DFT results

According to GGA-PBEsol, an ordered In0.5Al0.5P0.5As0.5(11-20) slab in R3m, #160 (film thickness 12.4 Å) (remark: doubtful: it includes the strain energy of another functional's geometry) has a surface energy of 0.63 J/m^2.
At the GGA-PBEsol level, the (001) surface of rock-salt ScN in Fm-3m (9.0 Å film) (remark: doubtful: it includes the strain energy of another functional's geometry) shows a surface energy of 1.38 J/m^2.
At the SevenNet-0 (machine-learned potential) level, the (100) surface of HfTiCSi in Pmn21 (7.6 Å film) shows a surface energy of 1.95 J/m^2.
At the GGA-PBE level, a TiVO4(1 0 0) slab in Cmmm, #65 (film thickness 6.4 Å) (remark: doubtful: it includes the strain energy of another functional's geometry) shows a surface energy of 0.18 J/m^2.